Simulation summary

When Ca₆HfS₈ (#225) is calculated with r2SCAN meta-GGA, the max. principal κ_L (300 K, BTE, r2SCAN) is 5.45 W/mK and the r2SCAN gain in phonon thermal conductivity at room temperature with all elements monoisotopic is 1.74 %.
When AgPN₂ (#122) is calculated with r2SCAN meta-GGA, the calculated Kane parameter E_p for the transition across the lowest direct bandgap is 0.40 eV.
We ran r2SCAN meta-GGA on LaFeTeO₆ (#163) and found that its Λ at κ_cum/κ_L = 0.5 (r2SCAN phonon BTE, 300 K) is 20.7 nm and its four-phonon contribution to the total scattering rate of heat-carrying phonons at room temperature (BTE, r2SCAN) is 4.4 %.
When MgCdS₂ (#115) is calculated with strained cells' levels (r2SCAN, without spin-orbit coupling), the deformation potential constant E_1 for electrons is 3.2 eV.